DFT results

crystal  space group  case  theory  remark  formation energy E_f [eV]
Pd2CuSn  P4/mmm  neutral Cu-on-Sn antisite, 32-atom cell, from the pure elements  r²SCAN+rVV10  -  0.59
Bi₃Sr₂  No. 52  neutral missing strontium atom (V_Sr) (site 2 of 2), supercell size: 40 atoms, chemical potential limit: Bi-rich  HSE06  doubtful: it includes the strain energy of another functional's geometry  0.86
Al₃N₂P  No. 8  neutral phosphorus on the aluminum site (P_Al) (site 5 of 6), 36 atoms per supercell, pure elements as reference  vdW-DF3-opt1  doubtful: it includes the strain energy of another functional's geometry  3.56
Ga₂RhSc₃  No. 123  neutral scandium on the gallium site (Sc_Ga), 24 atoms per supercell, pure elements as reference  r²SCAN+SOC  doubtful: it includes the strain energy of another functional's geometry  1.95
Ga₂Pt₉Y  No. 123  neutral interstitial hydrogen (Hᵢ), 24 atoms per supercell, pure elements as reference  SevenNet-l3i5 (machine-learned potential)  -  0.42
In₆N₂PAs₃  No. 1  neutral phosphorus on the arsenic site (P_As) (site 2 of 3), 24 atoms per supercell, pure elements as reference  r²SCAN-L  doubtful: it includes the strain energy of another functional's geometry  -0.04
Ba2CuZnO4  P4/mmm  neutral O vacancy (5-fold site), 32-atom cell, from the pure elements  vdW-DF2  -  3.89
La₂PAs  No. 123  neutral phosphorus interstitial (Pᵢ), 32 atoms per supercell, pure elements as reference  PET-OMat-S (machine-learned potential)  -  1.26
In₅PdY₃  No. 157  neutral indium interstitial (Inᵢ), 27 atoms per supercell, pure elements as reference  PBEsol  doubtful: a label or description may not fit the structure that was computed  2.29
AlCr₃Zn₂Se₈  No. 166  neutral missing zinc atom (V_Zn), 28 atoms per supercell, pure elements as reference  MACE-MPA-0 (machine-learned potential)  -  1.51
Sc2FeAu  P4/mmm  neutral Fe-on-Au antisite, 32-atom cell, from the pure elements  PET-OMat-S (machine-learned potential)  -  2.13
Ba2Au5Ag5  Pmmm  neutral Ba vacancy (next to 12 Ag and 6 Au), 24-atom cell, from the pure elements  MACE-MPA-0 (machine-learned potential)  -  2.77
HfTiNi2Cu2Ga2  P-4m2  neutral Hf-on-Cu antisite, 32-atom cell, from the pure elements  r2SCAN  -  1.58
Pd₂Pt₅Sc  No. 139  neutral missing scandium atom (V_Sc), 32 atoms per supercell, pure elements as reference  HSE06  doubtful: it includes the strain energy of another functional's geometry  5.71
Cd2KRbAs2  P-3m1, no. 164  neutral K-on-Rb antisite, 24-atom cell, from the pure elements  PET-OMAD-S (machine-learned potential)  -  0.00
Al₂InNiIr₂Ti₃  No. 38  neutral nickel on the iridium site (Ni_Ir), 27 atoms per supercell, pure elements as reference  BLYP  doubtful: it includes the strain energy of another functional's geometry  1.14
NbMo2Se4Te2  -  neutral Te-on-Se antisite (next to 2 Mo and 1 Nb) in a sheet, 27-atom cell, from the pure elements  OFR2  doubtful: it includes the strain energy of another functional's geometry  0.57
HgMgSe₂  No. 122  neutral mercury on the magnesium site (Hg_Mg), 32 atoms per supercell, pure elements as reference  MS0  doubtful: it includes the strain energy of another functional's geometry  2.36
Sn₅Cu₆Au  No. 187  neutral tin interstitial (Snᵢ), 36 atoms per supercell, pure elements as reference  HSE06  doubtful: it includes the strain energy of another functional's geometry  -0.42
Pt₅S₃Se₆Te  No. 156  neutral sulfur interstitial (Sᵢ), 45 atoms per supercell, pure elements as reference  r²SCAN+rVV10  doubtful: it includes the strain energy of another functional's geometry  0.81
Zn₄Pt₄Sr₃  No. 121  neutral missing platinum atom (V_Pt), 33 atoms per supercell, pure elements as reference  PBEsol  -  1.20
ZnCdSSe  No. 25  neutral missing zinc atom (V_Zn) (site 3 of 3), 24 atoms per supercell, pure elements as reference  SevenNet-l3i5+D3(BJ) (machine-learned potential)  -  3.31
HfMgO₃  No. 148  neutral hafnium interstitial (Hfᵢ), 40 atoms per supercell, pure elements as reference  LDA  doubtful: it includes the strain energy of another functional's geometry  5.29
PtLa₆Se₅  No. 12  neutral interstitial oxygen (Oᵢ), 36 atoms per supercell, pure elements as reference  r²SCAN+rVV10  -  -4.47